HSE06 predicts that Ru<sub>3</sub>Ta<sub>2</sub>Ti<sub>2</sub>W in #99 (2 + 2 superlattice) has a formation energy of -0.61 eV/atom.
HISS predicts that CoRu<sub>2</sub>Sc<sub>3</sub> in #123 has a density of states within about 0.4 eV of the Fermi level of 0.372 states/eV per atom.
rev-vdW-DF2 predicts that GeS<sub>2</sub>Sn in #14 (2 + 2 superlattice) has a formation energy of -0.49 eV/atom.
r2SCAN gives IrSi2 in C2/m a mean distance from Si to its 5 nearest neighbours of 2.504 Å.
r2SCAN gives K2AgF5 in P4/mmm a density of 3.277 g/cm³, a mean distance to the nearest neighbour of 2.251 Å, a lattice constant a of 5.811 Å, a lattice constant c of 4.218 Å and a mean distance from K to its 10 nearest neighbours of 2.937 Å.
r2SCAN gives Ta4Nb2Mo3W3 in R-3m (1 + 1 superlattice) a formation energy of 0.04 eV/atom.
r2SCAN predicts that CuHf<sub>2</sub>PdTi<sub>2</sub> in #65 (1 + 1 superlattice) has a calculated band gap of 0.00 eV.
PBEsol gives CoFeGeRu in #156 (3 + 3 superlattice) a formation energy of -0.14 eV/atom.
MACE-MPA-0 (machine-learned potential) predicts that HfNiPdZn in #216 has an elastic constant C11 of 129.8 GPa, an elastic constant C12 of 143.8 GPa, an elastic constant C44 of 51.35 GPa and a highest zone-centre vibration of the computed cell of 156.6 cm⁻¹.
HSE06 predicts that CdSiP<sub>2</sub> (cadmium silicon phosphide) in #122 has a lattice constant a of 5.691 Å, a lattice constant c of 10.47 Å, a density of 3.964 g/cm³, a mean distance to the nearest neighbour of 2.331 Å and a mean distance from P to its 4 nearest neighbours of 2.410 Å. As measured, it has a = 5.678, c = 10.423 Å (tetragonal) and a density of 4 g/cm³ (chalcopyrite).
r2SCAN predicts that Cu<sub>2</sub>GeSTe<sub>2</sub> in #44 has a calculated band gap of 0.00 eV.
HSE06 predicts that Mg<sub>2</sub>PbSe<sub>2</sub>SnTe<sub>2</sub> in #156 (2 + 2 superlattice) has a formation energy of -0.75 eV/atom.